Simulation summary

cubic Pt₃Au (#221) / EAM (force field) (remark: without LO-TO splitting) / top optical phonon: 148 cm⁻¹